Calculated properties

formula	symmetry	system	functional	remark	result
orthorhombic MoW<sub>2</sub>O<sub>9</sub>	Cmmm, no. 65	(001) biaxial strain, ε = -0.75%	GGA-PBEsol	-	E(ε) − E(0) 2.753 meV atom⁻¹; half-trace of the in-plane stress tensor (compression negative) -3.557 GPa
PbPS3	P21/c	on the lattice of PbPSe3	GGA-PBEsol	-	harmonic mean of the directional hole effective masses 1.928 m0
tetragonal barium iron tantalate	P4/mmm, no. 123	-	GGA-PBE	not the ground state	average volume per atom 14 A^3/atom
HfSiC2	R3m	-	r²SCAN	doubtful: the cell is unstable against strain in DFT	elastic tensor component C<sub>44</sub> 2.66 GPa; VRH Poisson's ratio 0.398